DFT results

vdW-DF-cx predicts that LaPtAs (space group Cmcm) has a mean atomic volume of 22.2 Å³ per atom.